crystal & symmetry & functional & excess enthalpy over a mechanical mixture of F$\bar{4}$3m ZnSe and F$\bar{4}$3m ZnS [meV atom⁻¹] \\
\hline
Zn$_2$SeS & P$\bar{4}$m2 & DFT (PBE) & 10.06 \\